DFT results

At the rVV10 level, the neutral point defect V_Se (site 2 of 3) in Mo3WSe6Te2 (space group Imm2, orthorhombic) (24-atom cell, from the pure elements) shows a ΔEf of 3.06 eV.
According to AM05, the point defect In_Sr in double perovskite TaAlSr2O6 (space group Fm-3m, cubic) (12.5% In) has a M_tot per cell of 0.994 μB and a maximum site-projected spin moment of 0.453 μB.
According to DFT (r2SCAN), the (11-20) surface of LuScO3 (space group P63/mmc) (7.0 Å film) has a conduction band minimum below the vacuum level of 1.63 eV.
According to GW (G0W0 from PBEsol), tetragonal AlNaH4 has a computed lowest direct bandgap of 6.840 eV.
At the DFT (r2SCAN) level, the neutral point defect Te_Y in ScY2La3Te6 (space group C2/m, monoclinic) (36-atom cell, from the pure elements) shows a ΔEf of 1.71 eV.
According to r2SCAN+D3(BJ), a 2D sheet of TeSe2 (space group C2/m, monoclinic) (3 layers) has a cleavage energy of 0.37 J m⁻².
At the rSCAN level, Rb2TeBr6(101) surface (space group I4/m, tetragonal) (18.6 Å film) (remark: doubtful: it includes the strain energy of another functional's geometry) shows a surface energy γ of 0.06 J m⁻².
According to optB88-vdW, the (10-11) surface of Ba2Ca7 (space group P-31m) (10.1 Å film) has an E_vac − EF of 1.23 eV.
At the hybrid DFT (HSE06) level, a slab model of the (001) surface of CrEuO3 (about 8 Å thick, with S for the outermost O) shows a maximum site-projected spin moment of 6.146 μB.
At the DFT-PBEsol level, the point defect Se_Br (4-fold site) in RbBr2Cl (space group P-1, triclinic) (1 in 12) shows an a-axis length of 6.150 Å, a unit cell dimension b of 7.308 Å, a lattice parameter c of 8.685 Å, a doped-site bond distance d_avg, averaged over the 2 nearest neighbours of 2.453 Å and a volume change per atom of -0.494 %.
At the DFT (r2SCAN) level, AlNb2C MAX phase (space group P6_3/mmc, hexagonal) shows a volume per atom of 14.5 Å3/atom.
At the DFT (LDA) level, Al6Zn2Rh(10-10) surface (space group P-62m, hexagonal) (12.3 Å film) shows an E_vac − EF of 4.33 eV.
At the DFT (r2SCAN) level, Cu4Pt2La3 (space group C2/m, monoclinic) shows a minimum atomic pair distance r_min of 2.405 Å.
At the DFT (r2SCAN) level, the neutral point defect V_Ag in AgS2 (space group Pa-3, cubic) (24-atom cell) shows a density of states N(E) averaged over approximately EF ± 0.4 eV of 0.433 states/eV per atom.
According to DFT (r2SCAN), the (110) surface of PdNi3B2 (space group Fmm2) (5.6 Å film) (remark: doubtful: the cells may differ in a second way, such as a distortion that only some of them made, so their differences needn't come from the stated change) has a surface energy γ of 2.09 J m⁻².
At the PBE0 level, HgK2Cs2As2 (space group R-3m, rhombohedral) shows a computed largest gap near EF of 1.904 eV and a computed ε(lowest unoccupied) − ε(highest occupied) of 1.904 eV.